First-principles data

the reaction SiH2Cl2* → SiH2Cl* + Cl* on Si-terminated tetragonal WSi2(112) precovered with 18.5 W per nm² (1.24 nm² cell) was studied in harmonic transition-state theory on optB88-vdW//rev-vdW-DF2 (remark: the same calculation in rev-vdW-DF2 missed its lab check on clean surfaces' barriers; an adsorbed state may be short-lived; the layer is metastable; only an estimate, as no saddle converged; further bonds break past the saddle), where its log10 of the reverse rate constant in s⁻¹ at 300 °C, per site at unit coverages equals 1.4. Within harmonic transition-state theory on rev-vdW-DF2, the reaction Ru(cymene)(chd)* + O* → Ru(chd)* + cyclo[C(CH(CH3)2)CHCHC(CH3)(O)CHCH]* on Ru(10-11) (chd: 1,3-cyclohexadiene, cymene: p-cymene) (remark: this method missed its lab check on barriers; an adsorbate's ring lies on the surface, and has nearly left its metal; the path may rise further; only an estimate, as no saddle converged) is found to have a log10 of the reverse rate constant in s⁻¹ at 300 °C, per site at unit coverages of -21.1. Within harmonic transition-state theory on r2SCAN+rVV10//rev-vdW-DF2, the reaction Ir(MeCp)(cod)* → Ir(cyclo[CCH2CH2CHCHCH2CH2CH])(MeCp)* + H* on Ir(111) precovered with 3.7 N per nm² (1.61 nm² cell, cod: 1,5-cyclooctadiene) (remark: the same calculation in rev-vdW-DF2 missed its lab check on clean surfaces' barriers; an adsorbate's ring lies on the surface, and has nearly left its metal) is found to have a log10 of the reverse rate constant in s⁻¹ at 300 °C, per site at unit coverages of -8.7. Within harmonic transition-state theory on r2SCAN+rVV10//rev-vdW-DF2, bond scission SiH4* → SiH3* + H* on Ru/Si-terminated CsCl-structure RuSi(110) bearing 6.2 coadsorbed CO per nm² (0.97 nm² surface supercell) (remark: the same calculation in rev-vdW-DF2 missed its lab check on clean surfaces' barriers) is found to have a log10 of the reverse rate constant in s⁻¹ at 300 °C, per site at unit coverages of 3.6 and a base-10 logarithm of the reaction probability per incident gas molecule at 300 °C, if not blocked by the layer of 0.0. Within harmonic transition-state theory on optB88-vdW//rev-vdW-DF2, Al(C2H5)2* + ZrBr4* → Al(C2H5)2Br* + ZrBr3* on the Al-terminated (110) surface of D0₂₃ ZrAl3 (remark: the same calculation in rev-vdW-DF2 missed its lab check on barriers; a reactant or product has no intact minimum) is found to have a log10 of the reverse rate constant in s⁻¹ at 300 °C, per site at unit coverages of 10.9. the decomposition of SiI3CH3* into SiI2CH3* and I* over Si/Ti-terminated TiSi2(131) in the C54 phase (lattice constants ordered a < b < c) was studied in harmonic transition-state theory on optB88-vdW//rev-vdW-DF2 (remark: the same calculation in rev-vdW-DF2 missed its lab check on barriers; it probably has a faster way to split; further bonds break past the saddle), where its log10 of the reverse rate constant in s⁻¹ at 300 °C, per site at unit coverages equals 1.7 and its log10 γ at 300 °C, γ = reaction probability per gas-surface collision equals 0.0. the dissociation of adsorbed SiH3CH3 into adsorbed CH3 and SiH3 on Si-terminated TaSi2(10-12) with 7.9 preadsorbed Br atoms per nm² (1.53 nm² surface supercell) was studied in harmonic transition-state theory on RPBE//rev-vdW-DF2 (remark: the surface itself rearranges; an adsorbed state may be short-lived; the layer has a lower arrangement that the search missed; the layer rearranges into a higher form than its reference, and a lower one may exist; may include a further rebuilding of the surface), where its log10 of the reverse rate constant in s⁻¹ at 300 °C, per site at unit coverages equals -6.1. Within harmonic transition-state theory on RPBE//rev-vdW-DF2, the reaction MoO(OH)I2* → MoO2I2* + H* on Mo(111) (remark: a bond is so stretched that an adsorbate may be little more than its pieces) is found to have a log10 of the reverse rate constant in s⁻¹ at 300 °C, per site at unit coverages of -3.6.